Calculated properties

crystal  symmetry  system  theory  remark  result  experimental value
CaO  P6_3/mmc  -  r2SCAN  -  ρ 3.38 g cm⁻³; crystal binding energy relative to isolated atoms 5.63 eV per atom  CaO (Fm-3m): cohesive energy 1062 kJ/mol (standard enthalpy of atomisation); CaO (cubic, Fm-3m): density 3.34 g/cm³ (298 K)
MgRe2N4  Pnnm  -  r²SCAN+rVV10  -  calculated electronic band gap 0.41 eV  -
Li6Cu4MgZn4Si5S20  I-4  -  r2SCAN  -  calculated electronic band gap 2.61 eV  -
chalcopyrite AgAlS2  I-42d  Mg on Al's site  r²SCAN+rVV10, against HSE06's band edges  -  donor level below the CBM 3.16 eV; acceptor ionisation energy (E_A − E_V) 0.26 eV; depth of the deepest CTL from the closest band edge 0.26 eV  -
K2Yb7  P-3m1  -  r²SCAN+rVV10  -  V/N 39.7 Å^3/atom  -
Bi3GeVMoO12  P2  -  HSE06  -  calculated electronic band gap 2.99 eV  -
LaCo2Al9  I4_1/amd  -  r2SCAN  -  modulus of rigidity (G) 64 GPa; Young's modulus 160 GPa  -
Cs6Ta5NbBrF35  P1  -  r²SCAN+rVV10  -  ρ 4.91 g cm⁻³; energy relative to the most stable decomposition products 10 meV/atom; crystal binding energy relative to isolated atoms 5.26 eV per atom  -
(2 1 0) ScMgIr2 surface  Fm-3m  -  r2SCAN  -  E_vac − E_F 3.54 eV  -
TaNb2O6  P42/mnm  (001) surface  PBEsol  -  E_vac − E_F 3.32 eV  -
NaCa3RuO6  R-3c  -  r2SCAN  -  calculated electronic band gap 1.52 eV  -
ZrGe2  Fddd  -  r2SCAN  -  formation enthalpy -0.54 eV per atom  -
HfGe8Si3Se24  P1  -  r²SCAN+rVV10  -  ρ 4.68 g cm⁻³; energy relative to the most stable decomposition products 42 meV/atom; crystal binding energy relative to isolated atoms 3.70 eV per atom  -
Sc4C2SbH2  P6_3/mmc  -  r2SCAN  -  ρ 4.33 g cm⁻³; energy relative to the most stable decomposition products -5 meV/atom; crystal binding energy relative to isolated atoms 5.09 eV per atom; electronic density of states at the Fermi level N(E_F) 0.23 per eV per atom  -
Ga3AlSe6  C2/m  -  r²SCAN+rVV10  -  calculated electronic band gap 1.28 eV  -
AlZr12Sn2RuO32  Fmm2  -  r2SCAN  -  compression modulus 176 GPa  -
(3 1 0) Mo2GaB2 surface  P4/mbm  -  r2SCAN  -  surface energy γ 2.20 J/m^2  -
MnGa(PO4)2  P-1  -  r²SCAN+U  -  ρ 4.10 g cm⁻³; energy relative to the most stable decomposition products 20 meV/atom  -
PbZn6In8Se20  I-4  -  r²SCAN+rVV10  -  V/N 26.6 Å^3/atom  -
Ba4As2Te  I-42d  -  r²SCAN+rVV10  -  V/N 36.6 Å^3/atom  -
(21-30) ZrCu2Zn3 surface  P6/mmm  -  r2SCAN  -  surface energy γ 1.64 J/m^2  -
PbCdO2  C2/c  -  r2SCAN  -  ρ 8.57 g cm⁻³; energy relative to the most stable decomposition products 113 meV/atom; crystal binding energy relative to isolated atoms 3.53 eV per atom  -
SrBeSi  P6_3/mmc  -  r²SCAN+rVV10  -  magnetic moment per atom 0.00 μB/atom  -
NaCuO2  C2/m  -  r²SCAN+U  -  surface energy weighted by Wulff facet area fractions 0.60 J/m^2; surface area fraction of the dominant form on the equilibrium crystal shape 48 %; equilibrium crystal shape (ECS) flatness 2.44; crystal elongation from the Wulff construction 1.2; particle sphericity from the Wulff construction 0.76; nanoparticle formation energy (size 5 nm) -1.076 eV per atom  -
CsAg2VSeS3  Pna2_1  -  r²SCAN+rVV10  -  formation enthalpy -0.80 eV per atom  -
LaAg8Mn7F48  P1  -  r²SCAN+U  the magnetic order is undecided  largest local moment 2.47 μB; spontaneous magnetization 0.17 T; energy gain of the FM state over the most stable alternative spin configuration -13 meV per magnetic atom  -
Y3NbO7  C222_1  Ca(Y)  derived from HSE06, and from the study of a defect (r²SCAN, against HSE06's band edges)  -  energy distance of the dopant acceptor level from the valence or conduction band edge, whichever is closer 0.97 eV  -
alpha-BaAl2Ge2  -  -  r2SCAN  -  ρ 4.64 g cm⁻³; energy relative to the most stable decomposition products -116 meV/atom; crystal binding energy relative to isolated atoms 3.89 eV per atom; electronic density of states at the Fermi level N(E_F) 0.05 per eV per atom  -
Co3Ge2As  Pnma  -  r2SCAN  -  formation enthalpy -0.13 eV per atom  -
(10-17) Zr2TaRe3 surface  R-3m  -  r2SCAN  -  surface energy γ 2.99 J/m^2  -
Ni6GeSi  P4/mmm  (112) surface  RPBE  -  RPBE-calculated carbon adsorption energy ΔE_C* 2.54 eV; RPBE-calculated oxygen adsorption energy ΔE_O* 0.14 eV; DFT-RPBE ΔΔE_ads(C − O) 2.40 eV  -
ScInSe2  R-3m  -  r²SCAN+rVV10  -  V/N 25.0 Å^3/atom  -